We ran r²SCAN on Mo_i in amorphous Ga2O3 (defect charge +4, E_F at mid-gap, mean over cells (lowest-energy site in each)) (remark: not checked against measurements; a learned potential made the glass) and found that its formation energy with μ_Mo = E(bulk Mo) is -2.10 eV and its solution energy relative to an isolated Mo atom is -7.71 eV.